Simulation summary

r2SCAN predicts that Ca2MgAg3 in P-3m1, No. 164 has a distance between the nearest magnesium and silver atoms of 2.92 Å and a distance between the nearest calcium and silver atoms of 3.00 Å.